Calculated properties

Ti6IrPd (I4/mmm, No. 139) by r2SCAN -> formation energy from the elements -0.42 eV atom⁻¹
AgAu4Zn15 (P4/mmm) by r2SCAN -> Ag 4d orbital occupancy per atom 9.8, Ag 4d-band center vs. E_F (occupied states) -5.83 eV, Au 5d orbital occupancy per atom 9.8, Au 5d-band center vs. E_F (occupied states) -5.61 eV, Zn 3d orbital occupancy per atom 10, Zn 3d-band center vs. E_F (occupied states) -8.07 eV
HfMn6Al6 (Imm2, No. 44) by r2SCAN -> bulk resistivity times mean free path along the axis where the product is largest 50.2 ×10⁻¹⁶ Ω m²
AgCoSe4 (P2/m, No. 10) by r2SCAN -> Co 3d orbital occupancy per atom 7.7, Co 3d-band center vs. E_F (occupied states) -2.00 eV, Ag 4d orbital occupancy per atom 9.5, Ag 4d-band center vs. E_F (occupied states) -5.01 eV, Se 4p orbital occupancy per atom 4.3, Se 4p-band center vs. E_F (occupied states) -3.45 eV